First-principles data

crystal, space group, method, remark, ΔE (vs. P63mc phase) [meV per atom]
SiC, P63/mmc, GFN1-xTB (tight binding), -, 846.8
hexagonal MoN, "P63/mmc, hexagonal", PW91, doubtful: it includes the strain energy of another functional's geometry, 12.39
sphalerite (ZnS), -, DFT (PBE), doubtful: it includes the strain energy of another functional's geometry, -1.33